First-principles data

Within r2SCAN+rVV10, H$_{2}$S on the bare niobium (110) surface (molecular adsorption, coverage 0.81 nm⁻²) (remark: at best metastable, as a reacted form is lower in r2SCAN+rVV10) is found to have a surface deformation energy of 0.09 eV, an adsorbate deformation energy of 0.02 eV, an interaction energy of the deformed adsorbate and surface of -1.39 eV, a nonlocal vdW term of the adsorption energy of -0.21 eV, a change in zero-point energy upon adsorption of 0.09 eV and an ω$_{max}$ of the adsorbate (harmonic) of 2448 cm⁻¹.

the gas-phase reaction Al(CH3CH(CH2)CH3)Cl2 → Al(CH3CH(CH2)CH3)Cl + Cl was studied in CCSD(T)//PBE0-D3(BJ) (remark: not checked against measurements), where its enthalpy change for the reaction at 298 K equals 493.3 kJ mol⁻¹.

A C atom (in C11H22HfN3; bonded to 2 C and Hf, and to Al and Ru of the surface) of reacted HfCp(NMe2)3 (split into C11H22HfN3 (on Al and Ru) and H (on Ru)) on pristine RuAl (110) facet (surface coverage 1.00 nm⁻²) was studied in PBEsol ΔSCF on r2SCAN+rVV10 geometries (remark: its lab check passed, but had no case like this; other products may be lower), where its binding energy E$_{b}$ of the carbon 1s level with respect to the Fermi energy after calibration to one experimental line equals 283.98 eV.

A freestanding 0.79 nm thick membrane with (001) surface orientation, made of dimolybdenum nitride (space group #141) (12 atomic layers, 300 K, current along the less conductive in-plane <100> axis) was studied in PBEsol on rescaled r2SCAN geometries (remark: not checked against measurements), where its ballistic conductance per unit width for a Fermi level shift of -0.2 eV equals 6.96 G₀/nm, its ballistic conductance per unit width for a Fermi level shift of -0.1 eV equals 5.48 G₀/nm, its ballistic conductance per unit width for a Fermi level shift of +0.1 eV equals 4.45 G₀/nm and its ballistic conductance per unit width for a Fermi level shift of +0.2 eV equals 5.49 G₀/nm.

Within transition-state theory on r2SCAN+rVV10, the reaction O-H* + MoCl5 → O-MoCl4* + HCl at a full inhibitor layer of butylphosphonic acid (bound by BuPO3H2 + OH* → PC4H10O3* + H2O; 0.7 per nm²) on methylated amorphous SiO2 (a model of SiOCH), with 2.8 Si-CH3 and 1.4 OH per nm² (1.45 nm² cell, gas at 10 Pa) (remark: not checked against measurements; one patch of a glass that a learned potential made; the slab may have a lower form; with estimated vibrations) is found to have a log10 of the frequency factor for reaction of the adsorbed molecule in s⁻¹ at 400 °C of 13.0 and a log k (base 10, k in s⁻¹) for the surface reaction from the adsorbed state at 400 °C of -9.5.

Within PBEsol ΔSCF on r2SCAN+rVV10 geometries, a B atom (bonded to 4 H and B; one of 2 alike) of intact adsorbed B2H6 on monoclinic HfO$_{2}$($\bar{1}$11) hydroxylated to 2.3 bridged and 2.3 terminal OH groups/nm² (surface coverage 0.76 nm⁻²) (remark: not checked against measurements; at best metastable, as a reacted form is lower) is found to have a BE(B 1s) − BE(B 1s, B bonded to 4 H and B in B$_{2}$H$_{6}$ gas) of -1.36 eV.

the dissociation of Ir(cyclo[C(CH$_{2}$)CHCHCHCH])(CHD)* into Ir(CHD)* and cyclo[C(CH$_{2}$)CHCHCHCH]* on the Ir(211) surface (chd: 1,3-cyclohexadiene) was studied in harmonic transition-state theory on r2SCAN+rVV10//rev-vdW-DF2 (remark: the same calculation in rev-vdW-DF2 missed its lab check on barriers; an earlier saddle may be higher), where its lg(k$_{rev}$/s⁻¹) at 300 °C, site-normalised, unit coverages equals 4.9.

Within r2SCAN with HSE06 band edges, an Au-on-Y substitution in C-type yttrium oxide (24d Wyckoff site, 6 O neighbors at an average of 2.28 Å, most favourable growth conditions, Δμ_Au = 0 eV and Δμ_Y = -8.04 eV relative to the elemental phases) (remark: not checked against measurements) is found to have an E$_{form}$ at the VBM (q = +2) of -0.08 eV, an E$_{form}$ at the VBM (q = 0) of 2.33 eV, an E$_{form}$ at the VBM (q = -1) of 5.29 eV, an E$_{form}$ at the VBM (q = -2) of 7.91 eV and a ΔH$_{f}$ (E$_{F}$ = E$_{VBM}$ + E$_{g}$/2) of 2.25 eV.

the bimolecular gas-phase insertion step SiH$_{2}$ + WF$_{6}$ → W(SiH$_{2}$F)F$_{5}$ was studied in PW6B95-D3(BJ)//ωB97X-D3(BJ) (remark: the same calculation in ωB97M-V missed its lab check on transition metals' reaction enthalpies), where its molar reaction enthalpy Δ$_{r}$H at T = 298 K equals -203.7 kJ mol⁻¹.

Within a collision-limit estimate on ωB97M-V//PBE0-D3(BJ), the gas-phase reaction [Cd(OiPr)2]2 → 2 Cd(OiPr)2 (remark: not checked against measurements) is found to have a maximum possible log10 k∞ at 200 °C, k∞ in s⁻¹ of 1.4, a maximum possible log10 k∞ at 300 °C, k∞ in s⁻¹ of 4.6 and a maximum possible log10 k∞ at 400 °C, k∞ in s⁻¹ of 6.9.

the surface dissociation step CH$_{2}$OH* + * → CHOH* + H* on Al/Ni-terminated NiAl(110) was studied in harmonic transition-state theory on r2SCAN+rVV10//rev-vdW-DF2 (remark: the same calculation in rev-vdW-DF2 missed its lab check on barriers), where its log10 of the forward rate constant in s⁻¹ at 200 °C equals 6.1, its log10 of the forward rate constant in s⁻¹ at 300 °C equals 7.2, its log10 of the forward rate constant in s⁻¹ at 400 °C equals 8.0 and its lg(k$_{rev}$/s⁻¹) at 300 °C, site-normalised, unit coverages equals 8.5.

Within r2SCAN meta-GGA, an O atom (bonded to 2 In and 1 Ga; 2.93 Å from the defect) at interstitial H (charge -1; as H on metal; nearest metals Ga at 1.7 Å, Ga at 1.7 Å, Ga at 2.8 Å, Ga at 3.1 Å and Zn at 3.3 Å) in amorphous oxide with a metal composition of In:Ga:Zn = 2:1:1 (remark: such values missed their lab check; a learned potential made the glass; usually not the lowest form at this charge) is found to have a ¹⁷O quadrupolar coupling constant C_Q of 5.46 MHz and a quadrupolar asymmetry parameter η$_{Q}$ of 0.40.